{"formula": "GeSSe", "case": "two-dimensional crystal, two layers, parallel, Se over Ge", "xc": "PBE+D3(BJ)", "unit-cell parameter a [Å]": 3.494, "⟨dNN⟩ [Å]": 2.478, "separation of the outermost nuclei along the surface normal [Å]": 8.919, "center-to-center interlayer distance [Å]": 5.986}
{"formula": "monoclinic Ta2W2CN", "sg": "#10", "xc": "r2SCAN", "unit-cell parameter a [Å]": 4.766, "cell parameter along the b axis [Å]": 3.066, "c [Å]": 5.332, "volumetric mass density [g/cm^3]": 16.10, "⟨dNN⟩ [Å]": 2.137, "lattice angle β of the conventional cell [degrees]": 90.10}
{"formula": "hexagonal Ti2TaAlC2", "sg": "#194", "xc": "PBEsol", "unit-cell parameter a [Å]": 3.090, "c [Å]": 18.52, "volumetric mass density [g/cm^3]": 7.106, "⟨dNN⟩ [Å]": 2.235, "average nearest-neighbor distance around Al (CN = 12) [Å]": 2.972}
{"formula": "BiSbSe2Te", "case": "two-dimensional crystal, two layers, turned 180°, Se over Te", "xc": "PBE+D3(BJ)", "unit-cell parameter a [Å]": 4.148, "⟨dNN⟩ [Å]": 2.901, "separation of the outermost nuclei along the surface normal [Å]": 17.06, "center-to-center interlayer distance [Å]": 9.816}
{"formula": "BiSbSeTe2", "case": "two-dimensional crystal, two layers, turned 180°, Te over Te", "xc": "PBE+D3(BJ)", "unit-cell parameter a [Å]": 4.225, "⟨dNN⟩ [Å]": 2.978, "separation of the outermost nuclei along the surface normal [Å]": 17.40, "center-to-center interlayer distance [Å]": 10.04}
{"formula": "β-cristobalite SiO2", "sg": "#227", "xc": "r2SCAN", "unit-cell parameter a [Å]": 7.403, "volumetric mass density [g/cm^3]": 1.968, "⟨dNN⟩ [Å]": 1.603, "average nearest-neighbor distance around Si (CN = 4) [Å]": 1.603, "measured": "a = 7.18 Å (cristobalite, single crystal, cubic), density 2.2 g/cm³ (β-cristobalite)"}
{"formula": "PbSe", "case": "two-dimensional crystal", "xc": "rev-vdW-DF2", "unit-cell parameter a [Å]": 4.020, "⟨dNN⟩ [Å]": 2.807, "separation of the outermost nuclei along the surface normal [Å]": 1.578}
{"formula": "orthorhombic CoNiGeSi", "sg": "#25", "xc": "PBEsol", "unit-cell parameter a [Å]": 2.974, "cell parameter along the b axis [Å]": 3.344, "c [Å]": 4.754, "volumetric mass density [g/cm^3]": 7.668, "⟨dNN⟩ [Å]": 2.352, "average nearest-neighbor distance around Ni (CN = 6) [Å]": 2.378}